First-principles data

Calculations on orthorhombic Y4Ir3Ge (space group Pmm2, no. 25) with r²SCAN yield a mean linear thermal expansion coefficient at room temperature within the full quasi-harmonic approximation (r2SCAN) of 11.6 10⁻⁶/K and a r²SCAN fraction of the positive part of CTE(300 K) compensated by modes with γ_i < 0 of 4 %.

Calculations on monoclinic ordered TiGe0.25Si0.75 (space group P2_1/m, no. 11) with r²SCAN yield a mean linear thermal expansion coefficient at room temperature within the full quasi-harmonic approximation (r2SCAN) of 8.9 10⁻⁶/K, a minimum principal CTE α_min at room temperature (r2SCAN) of 7.1 10⁻⁶/K and a largest principal value of the r²SCAN thermal expansion tensor at room temperature of 10.3 10⁻⁶/K.

With r²SCAN, we obtain for tetragonal Fe5Pd7 (space group P4/mmm, no. 123) a mean linear thermal expansion coefficient at room temperature within the full quasi-harmonic approximation (r2SCAN) of 15.1 10⁻⁶/K and a r²SCAN fraction of the positive part of CTE(300 K) compensated by modes with γ_i < 0 of 0.00 %.

Calculations on ilmenite-type CuVO3 (space group R-3, no. 148) with r2SCAN+rVV10 yield a mean linear thermal expansion coefficient at room temperature within the full quasi-harmonic approximation (r2SCAN) of 13.8 10⁻⁶/K and a r²SCAN fraction of the positive part of CTE(300 K) compensated by modes with γ_i < 0 of 0.00 %.

Calculations on cubic TaNi4Al3 (space group Im-3m, no. 229) with r²SCAN yield a mean linear thermal expansion coefficient at room temperature within the full quasi-harmonic approximation (r2SCAN) of 12.6 10⁻⁶/K and a r²SCAN fraction of the positive part of CTE(300 K) compensated by modes with γ_i < 0 of 0.00 %.

With r2SCAN+rVV10, we obtain for tetragonal Al2GeTe (space group I-42d, no. 122) a mean linear thermal expansion coefficient at room temperature within the full quasi-harmonic approximation (r2SCAN) of 6.1 10⁻⁶/K, a r²SCAN fraction of the positive part of CTE(300 K) compensated by modes with γ_i < 0 of 17 %, a largest principal value of the r²SCAN thermal expansion tensor at room temperature of 6.5 10⁻⁶/K, a minimum principal CTE α_min at room temperature (r2SCAN) of 4.9 10⁻⁶/K and a lowest axial thermal expansivity at room temperature from DFT using r2SCAN with dispersion of 4.9 10⁻⁶/K.

Calculations on olivine-type CaYGaO4 with r²SCAN yield a mean linear thermal expansion coefficient at room temperature within the full quasi-harmonic approximation (r2SCAN) of 6.4 10⁻⁶/K and a r²SCAN fraction of the positive part of CTE(300 K) compensated by modes with γ_i < 0 of 6 %.

Calculations on monoclinic Bi2Sn4Se7 (space group C2/m, no. 12) with r2SCAN+rVV10 yield a mean linear thermal expansion coefficient at room temperature within the full quasi-harmonic approximation (r2SCAN) of 28.8 10⁻⁶/K, a r²SCAN fraction of the positive part of CTE(300 K) compensated by modes with γ_i < 0 of 2 % and a tensile modulus × squared mean CLTE (300 K, r2SCAN with dispersion correction) of 20.4 J/(m³ K²).

Calculations on tetragonal ZrOTe (space group P4/nmm, no. 129) with r2SCAN+rVV10 yield a mean linear thermal expansion coefficient at room temperature within the full quasi-harmonic approximation (r2SCAN) of 12.1 10⁻⁶/K, a r²SCAN fraction of the positive part of CTE(300 K) compensated by modes with γ_i < 0 of 0.00 %, a minimum principal CTE α_min at room temperature (r2SCAN) of 9.0 10⁻⁶/K and a largest principal value of the r²SCAN thermal expansion tensor at room temperature of 14.9 10⁻⁶/K.

With r2SCAN+rVV10, we obtain for MgCd3S4 (space group P-43m) a mean linear thermal expansion coefficient at room temperature within the full quasi-harmonic approximation (r2SCAN) of 3.9 10⁻⁶/K, a r²SCAN fraction of the positive part of CTE(300 K) compensated by modes with γ_i < 0 of 48 % and an absolute deviation of the average CLTE at room temperature from 17 × 10⁻⁶/K, calculated with vdW-corrected r²SCAN of 13.23 10⁻⁶/K.

With r2SCAN+rVV10, we obtain for orthorhombic Dy3SnSe2 (space group Immm, no. 71) a mean linear thermal expansion coefficient at room temperature within the full quasi-harmonic approximation (r2SCAN) of 11.6 10⁻⁶/K, a r²SCAN fraction of the positive part of CTE(300 K) compensated by modes with γ_i < 0 of 0.00 % and a tensile modulus × squared mean CLTE (300 K, r2SCAN with dispersion correction) of 14.0 J/(m³ K²).

With r²SCAN, we obtain for rhombohedral Th3N4 (space group R-3m, no. 166) a mean linear thermal expansion coefficient at room temperature within the full quasi-harmonic approximation (r2SCAN) of 8.5 10⁻⁶/K and a r²SCAN fraction of the positive part of CTE(300 K) compensated by modes with γ_i < 0 of 1 %.

With r²SCAN, we obtain for GaCr4Te8 (space group F-43m) a mean linear thermal expansion coefficient at room temperature within the full quasi-harmonic approximation (r2SCAN) of 13.0 10⁻⁶/K and a r²SCAN fraction of the positive part of CTE(300 K) compensated by modes with γ_i < 0 of 0.00 %.

Calculations on NaCl-type SnTe with r2SCAN+rVV10 yield a mean linear thermal expansion coefficient at room temperature within the full quasi-harmonic approximation (r2SCAN) of 32.9 10⁻⁶/K and a r²SCAN fraction of the positive part of CTE(300 K) compensated by modes with γ_i < 0 of 0.00 %. Experimentally, it has a linear thermal expansion coefficient of 21 10⁻⁶/K (cubic, 270 K).

With r²SCAN, we obtain for orthorhombic Ba2LaMn3O7 (space group Pmmm, no. 47) a mean linear thermal expansion coefficient at room temperature within the full quasi-harmonic approximation (r2SCAN) of 13.5 10⁻⁶/K, a r²SCAN fraction of the positive part of CTE(300 K) compensated by modes with γ_i < 0 of 0.00 % and an E·⟨α_L⟩² (⟨α_L⟩ from r2SCAN at room temperature) of 28.2 J/(m³ K²).

Calculations on MAB phase Mn2AlB2 (space group Cmmm, no. 65) with r²SCAN yield a mean linear thermal expansion coefficient at room temperature within the full quasi-harmonic approximation (r2SCAN) of 12.9 10⁻⁶/K, a r²SCAN fraction of the positive part of CTE(300 K) compensated by modes with γ_i < 0 of 0.00 %, a minimum principal CTE α_min at room temperature (r2SCAN) of 7.6 10⁻⁶/K and a largest principal value of the r²SCAN thermal expansion tensor at room temperature of 21.0 10⁻⁶/K.

With r²SCAN, we obtain for rock salt HfN (space group Fm-3m, no. 225) a mean linear thermal expansion coefficient at room temperature within the full quasi-harmonic approximation (r2SCAN) of 7.1 10⁻⁶/K and a r²SCAN fraction of the positive part of CTE(300 K) compensated by modes with γ_i < 0 of 0.00 %. Experimentally, it has a linear thermal expansion coefficient of 6.9 10⁻⁶/K (cubic B1, 273 to 1273 K).

Calculations on orthorhombic Ca2HfO4 (space group Pbca, no. 61) with r²SCAN yield a mean linear thermal expansion coefficient at room temperature within the full quasi-harmonic approximation (r2SCAN) of 7.7 10⁻⁶/K, a r²SCAN fraction of the positive part of CTE(300 K) compensated by modes with γ_i < 0 of 2 % and a mean thermal pressure coefficient over 300–1000 K (r2SCAN) of 3.48 MPa/K.

With r2SCAN+rVV10, we obtain for MgCu2-type LaAl2 a mean linear thermal expansion coefficient at room temperature within the full quasi-harmonic approximation (r2SCAN) of 11.7 10⁻⁶/K and a degree of cancellation of the positive thermal expansivity contribution by negative-γ phonon modes at room temperature (r2SCAN with dispersion correction) of 0.00 %.

With r²SCAN, we obtain for cubic TaMo (space group Pm-3m, no. 221) a mean linear thermal expansion coefficient at room temperature within the full quasi-harmonic approximation (r2SCAN) of 6.0 10⁻⁶/K and a r²SCAN fraction of the positive part of CTE(300 K) compensated by modes with γ_i < 0 of 0.00 %.

With r²SCAN, we obtain for ZnMnSnO4 (space group P4122) a mean linear thermal expansion coefficient at room temperature within the full quasi-harmonic approximation (r2SCAN) of 6.9 10⁻⁶/K, a r²SCAN fraction of the positive part of CTE(300 K) compensated by modes with γ_i < 0 of 4 % and a thermoelastic relaxation strength Δ_TE (r²SCAN, T = 300 K) of 6.74 parts per thousand.

Calculations on orthorhombic HfSnO4 (space group Cmmm, no. 65) with r²SCAN yield a mean linear thermal expansion coefficient at room temperature within the full quasi-harmonic approximation (r2SCAN) of 3.3 10⁻⁶/K, a r²SCAN fraction of the positive part of CTE(300 K) compensated by modes with γ_i < 0 of 12 %, a minimum principal CTE α_min at room temperature (r2SCAN) of 2.1 10⁻⁶/K and a largest principal value of the r²SCAN thermal expansion tensor at room temperature of 4.9 10⁻⁶/K.

With r²SCAN, we obtain for hexagonal CdS (space group P6_3mc, no. 186) a mean linear thermal expansion coefficient at room temperature within the full quasi-harmonic approximation (r2SCAN) of 4.1 10⁻⁶/K and a r²SCAN fraction of the positive part of CTE(300 K) compensated by modes with γ_i < 0 of 51 %. Experimentally, CdS (hexagonal, P63mc) has a linear thermal expansion coefficient of 4 10⁻⁶/K (300 K).

With r²SCAN, we obtain for rhombohedral Ni4AlSi3 (space group R3, no. 146) a mean linear thermal expansion coefficient at room temperature within the full quasi-harmonic approximation (r2SCAN) of 12.4 10⁻⁶/K and a r²SCAN fraction of the positive part of CTE(300 K) compensated by modes with γ_i < 0 of 0.00 %.

With r²SCAN, we obtain for trigonal BaZnO2 (space group P3_121, no. 152) a mean linear thermal expansion coefficient at room temperature within the full quasi-harmonic approximation (r2SCAN) of 10.2 10⁻⁶/K and a r²SCAN fraction of the positive part of CTE(300 K) compensated by modes with γ_i < 0 of 2 %.

Calculations on orthorhombic BaLa2O4 (space group Pnma, no. 62) with r²SCAN yield a mean linear thermal expansion coefficient at room temperature within the full quasi-harmonic approximation (r2SCAN) of 12.9 10⁻⁶/K and a r²SCAN fraction of the positive part of CTE(300 K) compensated by modes with γ_i < 0 of 0.00 %.

With r²SCAN, we obtain for orthorhombic AlSiP3 (space group Pnma, no. 62) a mean linear thermal expansion coefficient at room temperature within the full quasi-harmonic approximation (r2SCAN) of 7.1 10⁻⁶/K, a r²SCAN fraction of the positive part of CTE(300 K) compensated by modes with γ_i < 0 of 0.00 %, a minimum principal CTE α_min at room temperature (r2SCAN) of 3.4 10⁻⁶/K and a largest principal value of the r²SCAN thermal expansion tensor at room temperature of 8.9 10⁻⁶/K.

Calculations on MnNi4 (space group Cmmm) with r²SCAN yield a mean linear thermal expansion coefficient at room temperature within the full quasi-harmonic approximation (r2SCAN) of 12.0 10⁻⁶/K and a r²SCAN fraction of the positive part of CTE(300 K) compensated by modes with γ_i < 0 of 0.00 %.

Calculations on triclinic Sr4SnN4 (space group P-1, no. 2) with r²SCAN yield a mean linear thermal expansion coefficient at room temperature within the full quasi-harmonic approximation (r2SCAN) of 10.0 10⁻⁶/K and a r²SCAN fraction of the positive part of CTE(300 K) compensated by modes with γ_i < 0 of 0.00 %.

With r2SCAN+rVV10, we obtain for NiAs-type TiSb a mean linear thermal expansion coefficient at room temperature within the full quasi-harmonic approximation (r2SCAN) of 8.8 10⁻⁶/K and a r²SCAN fraction of the positive part of CTE(300 K) compensated by modes with γ_i < 0 of 5 %.

With r2SCAN+rVV10, we obtain for tetragonal CaSeO4 (space group I4_1/a, no. 88) a mean linear thermal expansion coefficient at room temperature within the full quasi-harmonic approximation (r2SCAN) of 13.9 10⁻⁶/K and a r²SCAN fraction of the positive part of CTE(300 K) compensated by modes with γ_i < 0 of 0.00 %.

With r2SCAN+rVV10, we obtain for trigonal SbTe (space group P-3m1, no. 164) a mean linear thermal expansion coefficient at room temperature within the full quasi-harmonic approximation (r2SCAN) of 18.5 10⁻⁶/K and a degree of cancellation of the positive thermal expansivity contribution by negative-γ phonon modes at room temperature (r2SCAN with dispersion correction) of 0.00 %.